DFT results

Within optB88-vdW//rev-vdW-DF2, the transfer of one chlorine atom from AlCl3* to the surface, leaving AlCl2*, on F-modified RhAl(110) (Al/Rh-terminated, 11.9 preadsorbed F/nm²) (1.01 nm² of surface per periodic cell) (remark: the same calculation in rev-vdW-DF2 missed its lab check on clean surfaces' barriers; the surface itself rearranges; the layer rearranges into a lower form than its reference; an adsorbed state may be short-lived; it may split as it lands; counts from the reactant's rearranged layer; may include a further rebuilding of the surface) is found to have an activation barrier relative to the adsorbed reactant of 0.05 eV. Within RPBE//rev-vdW-DF2, the reaction PtCl2(CO)2* → PtCl2(CO)* + CO* on Si-terminated PtSi(011) (axes b < a < c) precovered with 5.7 I per nm² (1.58 nm² cell) (remark: the surface itself rearranges; it may split as it lands; the layer rearranges into a higher form than its reference, and a lower one may exist; getting through the layer probably has a higher barrier; only an estimate, as no saddle converged; the reactant is unbound in this method, so this means little) is found to have an activation barrier relative to the adsorbed reactant of 2.75 eV. the reaction Ru(cymene)(tmm)* → Ru(cyclo[C(CH(CH3)2)CHCHC(CH2)CHCH])(tmm)* + H* on Ru(0001) precovered with 1.9 tmm per nm² (1.59 nm² cell, cymene: p-cymene, tmm: trimethylenemethane) was studied in RPBE//rev-vdW-DF2 (remark: the barrier may be too high, as the path starts above the reactants' lowest state; the reactant is unbound in this method, so this means little), where its activation barrier relative to the adsorbed reactant equals 2.80 eV. the reaction CH3C(CH2)NC(CH2)NC(CH3)CH3* → CH3C(CH2)NC(CH2)NC(CH2)CH3* + H* on Al/Cu-terminated η2-CuAl(001) (axes b < c < a) was studied in r2SCAN+rVV10//rev-vdW-DF2 (remark: the same calculation in rev-vdW-DF2 missed its lab check), where its activation barrier relative to the adsorbed reactant equals 1.14 eV. *HfNI2 → *HfNI + *I on the Hf/N-terminated HfN(100) facet was studied in optB88-vdW//rev-vdW-DF2 (remark: the same calculation in rev-vdW-DF2 missed its lab check), where its activation barrier relative to the adsorbed reactant equals 0.66 eV. the reaction HCl* → Cl* + H* on Si-terminated NiSi2(111) precovered with 15.6 Ni per nm² (1.15 nm² cell) was studied in r2SCAN+rVV10//rev-vdW-DF2 (remark: the same calculation in rev-vdW-DF2 missed its lab check on clean surfaces' barriers), where its activation barrier relative to the adsorbed reactant equals 0.09 eV, its transition-state energy relative to the separately adsorbed products equals 0.70 eV and its Ea,app (from the gas-phase reactant) equals -0.42 eV. the reaction IrF6* → IrF5* + F* on Si-terminated IrSi(011) (axes b < a < c) precovered with 7.6 CH3 per nm² (1.57 nm² of surface per periodic cell) was studied in RPBE//rev-vdW-DF2 (remark: the layer rearranges into a higher form than its reference, and a lower one may exist), where its activation barrier relative to the adsorbed reactant equals 0.53 eV. Within RPBE//rev-vdW-DF2, the bond scission of adsorbed MoO(OH)Br2 that gives MoOBr2* and OH* on the Si-terminated (110) surface of Mo5Si3 is found to have an activation barrier relative to the adsorbed reactant of 0.22 eV. the reaction Al(CH3CH(CH2)CH3)F2* → AlF2* + CH3CH(CH2)CH3* on Al-terminated Ni2Al3(10-11) was studied in RPBE//rev-vdW-DF2, where its activation barrier relative to the adsorbed reactant equals 0.78 eV and its Ea,app (from the gas-phase reactant) equals -0.88 eV. Within r2SCAN+rVV10//rev-vdW-DF2, the reaction CH3CH2I* → CH3CHI* + H* on Mo(110) precovered with 3.6 PF3 per nm² (1.12 nm² cell) (remark: the same calculation in rev-vdW-DF2 missed its lab check on clean surfaces' barriers; the path may rise further; only an estimate, as no saddle converged; further bonds break past the saddle; the top lies below the separated reactants or products) is found to have an activation barrier relative to the adsorbed reactant of 0.60 eV and a transition-state energy relative to the separately adsorbed products of -0.94 eV. Within RPBE//rev-vdW-DF2, the reaction Rh(acac)(cod)* → Rh(acac)* + cod* on Rh(111) precovered with 15.9 Zn per nm² (1.57 nm² cell, acac: acetylacetonate, cod: 1,5-cyclooctadiene) (remark: only an estimate, as no saddle converged; the reactant is unbound in this method, so this means little) is found to have an activation barrier relative to the adsorbed reactant of 2.17 eV. Within rev-vdW-DF2, the fragmentation of surface-bound SiH2CH2CHCH2 into CH2CHCH2 and SiH2 adsorbates on NiSi(010) (Ni and Si in the terminating layer, unit cell edges b < a < c) (remark: this method missed its lab check) is found to have an activation barrier relative to the adsorbed reactant of 0.93 eV. Cl elimination from adsorbed SiClF2 to adsorbed SiF2 on Si-terminated ZrSi2(021) (lattice axes c < a < b) was studied in rev-vdW-DF2 (remark: this method missed its lab check), where its activation barrier relative to the adsorbed reactant equals 0.52 eV. the reaction Ti(CH3)* → Ti(CH2)* + H* on Si/Ti-terminated C54-TiSi2(131) (axes a < b < c) was studied in RPBE//rev-vdW-DF2, where its activation barrier relative to the adsorbed reactant equals 1.11 eV. the reaction CH3OH* → CH2OH* + H* on Al/Ru-terminated RuAl(110) was studied in r2SCAN+rVV10//rev-vdW-DF2 (remark: the same calculation in rev-vdW-DF2 missed its lab check; the slab's lower magnetic state isn't used), where its activation barrier relative to the adsorbed reactant equals 0.62 eV and its Ea,app (from the gas-phase reactant) equals -0.20 eV. Within optB88-vdW//rev-vdW-DF2, the reaction CH2NH* → CHNH* + H* on Al-terminated NiAl(100) (remark: the same calculation in rev-vdW-DF2 missed its lab check) is found to have an activation barrier relative to the adsorbed reactant of 0.79 eV and an Ea,app (from the gas-phase reactant) of -2.10 eV. Within RPBE//rev-vdW-DF2, CH3CH2I(ads) → CH3CHI(ads) + H(ads) on the W(110) surface (remark: the path may rise further; only an estimate, as no saddle converged; a reactant or product has no intact minimum; further bonds break past the saddle) is found to have an activation barrier relative to the adsorbed reactant of 0.18 eV and an Ea,app (from the gas-phase reactant) of -0.33 eV. Within r2SCAN+rVV10//rev-vdW-DF2, the surface step Al(CH3)2ClF* → Al(CH3)ClF* + CH3* on Al-terminated ZrAl3(110) with the D0₂₃ structure (remark: the same calculation in rev-vdW-DF2 missed its lab check) is found to have an activation barrier relative to the adsorbed reactant of 0.90 eV. the cleavage of adsorbed SiCl4 to adsorbed SiCl3 plus adsorbed Cl on Ru/Si-terminated CsCl-type RuSi(110) precovered to 6.2 CO per nm² (0.97 nm² of surface per periodic cell) was studied in r2SCAN+rVV10//rev-vdW-DF2 (remark: the same calculation in rev-vdW-DF2 missed its lab check on clean surfaces' barriers; DFT didn't follow the whole path), where its activation barrier relative to the adsorbed reactant equals 1.25 eV and its Ea,app (from the gas-phase reactant) equals 0.63 eV. Within r2SCAN+rVV10//rev-vdW-DF2, the surface reaction Ni(CH2CHCH2)2* → Ni(CH2CHCH2)(CH2CHCH)* + H* on nickel-terminated δ-Ni2Si(100) (axes b < a < c) precovered with 4.8 iodine atoms/nm² (1.05 nm² of surface per periodic cell) (remark: the same calculation in rev-vdW-DF2 missed its lab check on clean surfaces' barriers; close to its periodic image, so may depend on the cell's size) is found to have an activation barrier relative to the adsorbed reactant of 0.73 eV. the elementary step TaF5* → TaF4* + F* on the Si termination of TaSi2(10-12) at 6.5 nm⁻² I precoverage (1.53 nm² of surface per periodic cell) was studied in rev-vdW-DF2 (remark: this method missed its lab check on clean surfaces' barriers; the surface itself rearranges; an adsorbed state may be short-lived; the search may have missed a lower arrangement of the layer), where its activation barrier relative to the adsorbed reactant equals 1.51 eV. Within RPBE//rev-vdW-DF2, the reaction Al(N(CH3)2)2(acac)* → Al(N(CH3)2)2* + acac* on Al/Cu-terminated θ-CuAl2(101) (acac: acetylacetonate) (remark: the surface itself rearranges) is found to have an activation barrier relative to the adsorbed reactant of 0.81 eV and an Ea,app (from the gas-phase reactant) of 0.58 eV. the Ir(acac)3* → Ir(CH3C(O)CC(CH3)O)(acac)2* + H* step on iridium (111) bearing 3.7 adsorbed CH3 per nm² (1.61 nm² cell, acac: acetylacetonate) was studied in rev-vdW-DF2 (remark: this method missed its lab check on clean surfaces' barriers), where its activation barrier relative to the adsorbed reactant equals 0.43 eV and its TS energy shift, covered minus clean surface, gas-referenced equals 0.66 eV. H2O* → OH* + H* on the Si-terminated MnP-type RhSi(011) surface (b < a < c setting) with 12.6 Si nm⁻² preadsorbed (1.58 nm² of surface per periodic cell) was studied in optB88-vdW//rev-vdW-DF2 (remark: the same calculation in rev-vdW-DF2 missed its lab check on clean surfaces' barriers; the surface itself rearranges; the layer rearranges into a higher form than its reference, and a lower one may exist; the search may have missed a lower arrangement of the layer), where its activation barrier relative to the adsorbed reactant equals 0.18 eV, its transition-state energy relative to the separately adsorbed products equals 1.30 eV, its Ea,app (from the gas-phase reactant) equals -0.27 eV and its TS energy shift, covered minus clean surface, gas-referenced equals 0.03 eV. Within r2SCAN+rVV10//rev-vdW-DF2, the dissociation of BH2N(C(CH3)(NCH(CH3)2))(CH(CH3)2)* into BHN(C(CH3)(NCH(CH3)2))(CH(CH3)2)* and H* on the Cu(111) surface (remark: the same calculation in rev-vdW-DF2 missed its lab check; a lower, chelated state may have been missed) is found to have an activation barrier relative to the adsorbed reactant of 0.60 eV. the reaction Ni(dmap)2* → Ni(CH3N(CH3)CH2C(CH3)O)(dmap)* + H* on Ni(111) (dmap: 1-dimethylamino-2-propoxide) was studied in RPBE//rev-vdW-DF2 (remark: the reactant is unbound in this method, so this means little), where its activation barrier relative to the adsorbed reactant equals 0.63 eV. Within optB88-vdW//rev-vdW-DF2, SiH2Cl2* → SiHCl2* + H* over Si-terminated CoSi2(111) in the presence of 1.3 iPr-amd per nm² (1.49 nm² cell, iPr-amd: N,N'-diisopropylacetamidinate) (remark: the same calculation in rev-vdW-DF2 missed its lab check on clean surfaces' barriers) is found to have an activation barrier relative to the adsorbed reactant of 0.91 eV, a transition-state energy relative to the separately adsorbed products of 1.82 eV and an Ea,app (from the gas-phase reactant) of 0.41 eV. Within RPBE//rev-vdW-DF2, the decomposition of Si2Cl6* to SiCl2SiCl3* + Cl* on the Co/Si termination of CoSi(100) in the presence of preadsorbed cobalt (20.5 atoms/nm²) (1.17 nm² of surface per periodic cell) (remark: it may split as it lands; further bonds break past the saddle; the reactant is unbound in this method, so this means little) is found to have an activation barrier relative to the adsorbed reactant of 0.30 eV. the reaction SiH3CH3* → SiH2CH3* + H* on Si-terminated tetragonal MoSi2(112) precovered with 16.9 Si per nm² (1.24 nm² cell) was studied in r2SCAN+rVV10//rev-vdW-DF2 (remark: the same calculation in rev-vdW-DF2 missed its lab check on clean surfaces' barriers; the surface itself rearranges; the layer rearranges into a lower form than its reference; the layer has a lower arrangement that the search missed; counts from the reactant's rearranged layer), where its activation barrier relative to the adsorbed reactant equals 0.39 eV. Within r2SCAN+rVV10//rev-vdW-DF2, the reaction CO2* → CO* + O* on Si-terminated Mo3Si(110) precovered with 17.0 O per nm² (1.35 nm² cell) (remark: the same calculation in rev-vdW-DF2 missed its lab check on clean surfaces' barriers; the surface itself rearranges; the layer rearranges into a lower form than its reference; an adsorbed state may be short-lived; the layer has a lower arrangement that the search missed; counts from the reactant's rearranged layer; the top may be too high, as its layer is in a higher form than the reactant's; the search may have missed a lower arrangement of the layer; may include a further rebuilding of the surface) is found to have an activation barrier relative to the adsorbed reactant of 1.77 eV. Within optB88-vdW//rev-vdW-DF2, SiBrN(CH3)2* → SiN(CH3)2* + Br* on Si-terminated HfSi(210) (b < c < a) (remark: the same calculation in rev-vdW-DF2 missed its lab check) is found to have an activation barrier relative to the adsorbed reactant of 0.01 eV. Within optB88-vdW//rev-vdW-DF2, *SiF3CH3 → *SiF2CH3 + *F on the Si/Ti-terminated Ti5Si3(0001) facet (remark: the same calculation in rev-vdW-DF2 missed its lab check; the program warned about an electronic state) is found to have an activation barrier relative to the adsorbed reactant of 0.03 eV and an Ea,app (from the gas-phase reactant) of -1.38 eV.